Computed values

formula	space group	system	functional	remark	result
ordered Si1.5Ge0.5C	Cm	+0.75% biaxial strain in the (001) plane	PET-MAD-S 1.6 (machine-learned potential)	-	volume 13.3 Å³/atom
PtGeO2	P4mm	-	DFT (PBE)	doubtful	mean electron mass 0.39 m_e
Mo2Ni3Sn	P6_3/mmc	-	DFT (PBE)	-	net moment 0.09 μB/atom
ordered Ga0.5Al0.5As0.5Sb0.5	R3m	at 1 GPa	RPBE	-	computed band gap 0.30 eV